Task: estimate the r2SCAN+rVV10 result for Hg$_{2}$InAs$_{2}$Se$_{6}$ (P-42c).
Answer: energy of formation -0.24 eV per atom

Task: estimate the DFT (r2SCAN) result for the (11-23) surface of Li12Al13O26 (R-3).
Answer: surface energy 1.40 J/m²